Simulation summary

According to r2SCAN+U, beta-triuranium octoxide has a highest spin moment in any atom-centred sphere of 0.90 Bohr magnetons.

According to r2SCAN meta-GGA, V₂CrRh₉ (P4/mmm, tetragonal) has a vanadium 3d density of states at the Fermi energy per eV per vanadium atom of 0.77, a chromium 3d density of states at the Fermi energy per eV per chromium atom of 1.36 and a rhodium 4d density of states at the Fermi energy per eV per rhodium atom of 0.64.

According to r2SCAN meta-GGA, Co₂Al (P3̄m1, trigonal) has a normalized volume derivative of the magnetic moment, (V/M)(dM/dV) of 0.88 and a modulus of hydrostatic compression of 174 GPa.

According to r2SCAN shifted to the HSE06 gap, RbKCdO2 (I4mm) has an E_onset (direct absorption, α = 1/μm) of 3.73 eV, a calculated absorption onset relative to the band gap of 0.68 eV, an E_onset (direct absorption, α = 10/μm) of 4.18 eV, a direct absorption coefficient at 589 nm of 0.00 per μm and an ideal solar cell efficiency for a 0.5 μm thick absorber with direct absorption only of 0.9 %.

At the r2SCAN+rVV10 level, Ba₂SiAs₂ (P2₁/c, monoclinic) shows a NN Si–Si separation of 2.27 Å, a minimum silicon–arsenic bond distance d_min of 2.31 Å and a minimum barium–arsenic bond distance d_min of 3.27 Å.

At the r2SCAN meta-GGA level, La₁₀MgGa₉O₃₀ (P1̄, triclinic) shows a ρλ product along the least favorable axis of 88.1 ×10⁻¹⁶ Ω m².

At the r2SCAN meta-GGA level, Tl₂AgBiF₆ (C2/m, monoclinic) shows a Bi 6s orbital occupancy per atom of 1.8, a mean energy of the filled bismuth 6s states measured from the valence band edge of -8.61 eV, a Bi 6p orbital occupancy per atom of 1.0, a mean energy of the filled bismuth 6p states measured from the valence band edge of -5.49 eV, a F 2p orbital occupancy per atom of 5.6 and a mean energy of the filled fluorine 2p states measured from the valence band edge of -4.14 eV.

According to r2SCAN meta-GGA, Ba₂Zn₄Ga₃Ge (P4̄m2, tetragonal) has a barium electric field gradient (Vzz) of 3.32 ×10²¹ V/m², a Ba quadrupolar asymmetry parameter ηQ of 0.80, an absolute value of the nuclear quadrupole coupling constant of barium of 18.9 MHz, a highest nuclear quadrupole resonance frequency of barium of 10.4 MHz, a germanium electric field gradient (Vzz) of -9.60 ×10²¹ V/m² and a Ge quadrupolar asymmetry parameter ηQ of 0.00.

According to r2SCAN meta-GGA, Dion–Jacobson layered perovskite CsLaNb₂O₇ has an elastic stiffness C11 of 239 GPa, an elastic stiffness C12 of 17.0 GPa, an elastic stiffness C13 of 48.6 GPa, an elastic stiffness C33 of 92.3 GPa, an elastic stiffness C44 of 26.8 GPa and an elastic stiffness C66 of 61.5 GPa.

At the r2SCAN meta-GGA level, Y₂Zn (I4/mmm, tetragonal) shows a wavelength of the reflectance dip of 580 nm and a dip reflectance of 46 %.

At the r2SCAN meta-GGA level, MgZnAl₃ (P2₁/m, monoclinic) shows a minimum zinc–aluminum bond distance d_min of 2.56 Å and a minimum magnesium–zinc bond distance d_min of 2.76 Å.

At the r2SCAN+rVV10 level, BaLaMnSe₄ (Cmcm, orthorhombic) shows a Ba 5p orbital occupancy per atom of 6.0, a centre of gravity of the occupied Ba 5p states with respect to the Fermi energy of -12.74 eV, a La 5d orbital occupancy per atom of 1.7, a La 4f orbital occupancy per atom of 0.2, a centre of gravity of the occupied La 4f states with respect to the Fermi energy of -1.65 eV and a Mn 3d orbital occupancy per atom of 5.3.